First-principles data

| crystal | space group | method | density [g/cm^3] | E$_{hull}$ (compound itself excluded from the hull) [meV/atom] | E$_{coh}$ per atom [eV/atom] |
|---|---|---|---|---|---|
| Sc₆UC₆ | R3̄ | DFT (r2SCAN) | 5.04 | 27 | 6.38 |